Formula; Symmetry; Case; Method; Result
LaRbO2; R-3m, rhombohedral; (11-20) surface, 7.5 Å thick film; GGA-PBE; VBM depth below vacuum 3.22 eV
TiMoN2; P-3m1; (10-10) surface, 7.4 Å film; GGA-PBEsol; surface formation energy 2.30 J/m2